First-principles data

CuBiBr2I2 in P2/m, at 3 GPa by LDA+U -> electron effective mass 0.36 m₀
tetragonal K₂PbSnBr₆ in P4/mmm, #123, at p = 2 GPa by DFT-PBE -> electron effective mass 0.12 m₀
rhombohedral InGaZnO₄ in R3m, #160, +0.75% (0001) biaxial strain by DFT-PBE -> electron effective mass 0.18 m₀; vs experiment: unstrained InGaZnO4 (amorphous): electron mass = 0.34 m_e
2H-SiC, ε_[11-20] = -2.25%, uniaxial by GLLB-SC -> electron effective mass 0.37 m₀; vs experiment: unstrained SiC (α, wurtzite, P63mc): electron mass = 0.6 m_e
HfZr2O6 in C2, +2.4% uniaxial strain along [100] by r2SCAN+rVV10 -> electron effective mass 0.62 m₀
rhombohedral Cu₃SbS₃ in R3c, #161 by DFT-PBEsol (remark: doubtful) -> electron effective mass 0.53 m₀
tetragonal HfGeSi₄N₈ in I-4, #82 by DFT-PBEsol -> electron effective mass 0.52 m₀
tetragonal InVO₄ in I4₁/a, #88, ε_[110] = +0.75%, uniaxial by DFT-PBEsol -> electron effective mass 1.13 m₀